First-principles data

Crystal & System & Method & E_mix (reference: HfTiSe4 and HfTiTe4 sheets of the same type) [meV/atom] \\
\hline
HfTiTeSe3 & 2D sheet & PBE & 3.388 \\